transition-state theory on rev-vdW-DF2//r2SCAN+rVV10 run on bare W(110), Mo(CO)6 adsorbed on a full inhibitor layer of (dimethylamino)trimethylsilane (bound by SiMe3(NMe2) → SiC5H14N* + ½ H2; 2.0 per nm²), less one molecule per cell,, 1.48 nm² cell, gas at 10 Pa (remark: not checked against measurements; with estimated vibrations) finished: log10 of the equilibrium fractional coverage by the intact molecule, ignoring reactions (250 °C) = -9.8
transition-state theory on rev-vdW-DF2//r2SCAN+rVV10 run on hydrogen-passivated Si0.5Ge0.5(100)-(2×1) surface with a single H on every dimer atom, aniline adsorbed, supercell area 1.22 nm², p_gas = 10 Pa (remark: not checked against measurements; one random arrangement of the alloy) finished: log10 of the equilibrium fractional coverage by the intact molecule, ignoring reactions (250 °C) = -9.1
transition-state theory on optB88-vdW//r2SCAN+rVV10 run on pristine TiN(100), MoO2Cl2 adsorbed on a full inhibitor layer of aniline (bound by aniline → C6H6N* + ½ H2; 4.5 per nm²), less one molecule per cell,, supercell area 1.78 nm², p_gas = 10 Pa (remark: not checked against measurements; with estimated vibrations) finished: log10 of the equilibrium fractional coverage by the intact molecule, ignoring reactions (400 °C) = 0.0
transition-state theory on r2SCAN+rVV10 run on amorphous SiO2 with a methylated surface, used as a model of SiOCH, having 2.8 Si-CH3 and 1.4 OH per square nanometer, (diisopropylamino)silane adsorbed, supercell area 1.45 nm², p_gas = 10 Pa (remark: not checked against measurements; one patch of a glass that a learned potential made; the slab may have a lower form) finished: log10 of the equilibrium fractional coverage by the intact molecule, ignoring reactions (250 °C) = -8.1
transition-state theory on optB88-vdW//r2SCAN+rVV10 run on a-Si3N4 with 4.3 NH2/nm² and 4.3 NH/nm², Mo(C6H6)2 adsorbed, supercell area 1.16 nm², p_gas = 10 Pa (remark: not checked against measurements; a structure isn't fully relaxed; one patch of a glass that a learned potential made; the slab has a lower form) finished: log10 of the equilibrium fractional coverage by the intact molecule, ignoring reactions (250 °C) = -4.8
transition-state theory on rev-vdW-DF2//r2SCAN+rVV10 run on clean (110) facet of Mo, MoCl5 adsorbed on a full inhibitor layer of ethanethiol (bound by EtSH → C2H5S* + ½ H2; 5.9 per nm²), less one molecule per cell,, supercell area 1.54 nm², p_gas = 10 Pa (remark: not checked against measurements; the inhibitors move aside, over an unknown barrier; with estimated vibrations) finished: log10 of the equilibrium fractional coverage by the intact molecule, ignoring reactions (400 °C) = 0.0
transition-state theory on optB88-vdW//r2SCAN+rVV10 run on clean (0001) facet of Ru, HfI4 adsorbed on a full inhibitor layer of pyridine (bound by pyridine → pyridine*; 2.5 per nm²), less one molecule per cell,, supercell area 1.57 nm², p_gas = 10 Pa (remark: not checked against measurements; the inhibitors move aside, over an unknown barrier; with estimated vibrations) finished: log10 of the equilibrium fractional coverage by the intact molecule, ignoring reactions (250 °C) = 0.0
transition-state theory on rev-vdW-DF2//r2SCAN+rVV10 run on amorphous HfO2 surface with an OH density of 6.7 nm⁻², MoCl5 adsorbed on a full inhibitor layer of acetylacetone (enol) (bound by Hacac + OH* → C5H7O2* + H2O; 3.3 per nm²), less one molecule per cell,, supercell area 1.19 nm², p_gas = 10 Pa (remark: not checked against measurements; one patch of a glass that a learned potential made; with estimated vibrations) finished: log10 of the equilibrium fractional coverage by the intact molecule, ignoring reactions (400 °C) = -8.2
transition-state theory on r2SCAN+rVV10 run on clean (111) facet of Cu, HfCl4 adsorbed on a full inhibitor layer of iodoethane (bound by EtI → C2H5* + I*; 2.7 per nm²), supercell area 1.48 nm², p_gas = 10 Pa (remark: not checked against measurements; the inhibitors move aside, over an unknown barrier; with estimated vibrations) finished: log10 of the equilibrium fractional coverage by the intact molecule, ignoring reactions (250 °C) = -8.3
transition-state theory on r2SCAN+rVV10 run on amorphous Al2O3 surface with an OH density of 7.2 nm⁻², bis(ethylbenzene)molybdenum adsorbed on a full inhibitor layer of bis(dimethylamino)dimethylsilane (bound by SiMe2(NMe2)2 + H* → SiC4H12N* + C2H7N; 1.8 per nm²), less one molecule per cell,, supercell area 1.11 nm², p_gas = 10 Pa (remark: not checked against measurements; crowded by its periodic images; one patch of a glass that a learned potential made; the slab has a lower form; with estimated vibrations) finished: log10 of the equilibrium fractional coverage by the intact molecule, ignoring reactions (250 °C) = -2.5
transition-state theory on r2SCAN+rVV10 run on amorphous WO3 with 4.1 OH/nm² (model of the native oxide on W), tricarbonyl(trimethylenemethane)ruthenium adsorbed on a full inhibitor layer of (dimethylamino)trimethylsilane (bound by SiMe3(NMe2) + H* → SiC3H9* + C2H7N; 2.7 per nm²), less one molecule per cell,, supercell area 1.46 nm², p_gas = 10 Pa (remark: not checked against measurements; one patch of a glass that a learned potential made; with estimated vibrations) finished: log10 of the equilibrium fractional coverage by the intact molecule, ignoring reactions (250 °C) = -7.3
transition-state theory on rev-vdW-DF2//r2SCAN+rVV10 run on OH-terminated wz-CoO(0001), 5.7 bridge-bonded OH per nm², a model for cobalt's native oxide, MoCl5 adsorbed on a full inhibitor layer of acetic acid (bound by AcOH + OH* → C2H3O2* + H2O; 5.7 per nm²), less one molecule per cell,, supercell area 1.40 nm², p_gas = 10 Pa (remark: not checked against measurements; it binds more strongly between the inhibitors; this method nearly closes the oxide's gap; with estimated vibrations) finished: log10 of the equilibrium fractional coverage by the intact molecule, ignoring reactions (400 °C) = -4.7
transition-state theory on HSE06-D3(BJ)//r2SCAN+rVV10 run on clean silicon (100) surface with p(2×2) ordering of buckled dimers, SiHCl3 adsorbed, supercell area 1.18 nm², p_gas = 10 Pa (remark: not checked against measurements) finished: log10 of the equilibrium fractional coverage by the intact molecule, ignoring reactions (250 °C) = -6.7
transition-state theory on rev-vdW-DF2//r2SCAN+rVV10 run on amorphous TiO2 surface with an OH density of 4.1 nm⁻², MoCl5 adsorbed on a full inhibitor layer of trimethoxy(propyl)silane (bound by Si(nPr)(OMe)3 + H* → SiC5H13O2* + CH4O; 2.0 per nm²), supercell area 1.46 nm², p_gas = 10 Pa (remark: not checked against measurements; one patch of a glass that a learned potential made; with estimated vibrations) finished: log10 of the equilibrium fractional coverage by the intact molecule, ignoring reactions (400 °C) = -8.4
transition-state theory on r2SCAN+rVV10 run on clean C54-TiSi2(001), HfCl4 adsorbed on a full inhibitor layer of butylphosphonic acid (bound by BuPO3H2 → PC4H10O3* + H*; 3.8 per nm²), less one molecule per cell,, supercell area 1.57 nm², p_gas = 10 Pa (remark: not checked against measurements; the slab has a lower form; with estimated vibrations) finished: log10 of the equilibrium fractional coverage by the intact molecule, ignoring reactions (250 °C) = 0.0
transition-state theory on optB88-vdW//r2SCAN+rVV10 run on clean (0001) facet of Co, MoO2Cl2 adsorbed on a full inhibitor layer of 3-hexyne (bound by hexyne → C6H9* + ½ H2; 3.4 per nm²), less one molecule per cell,, supercell area 1.47 nm², p_gas = 10 Pa (remark: not checked against measurements; the reference layer relaxed to a lower form; with estimated vibrations) finished: log10 of the equilibrium fractional coverage by the intact molecule, ignoring reactions (400 °C) = 0.0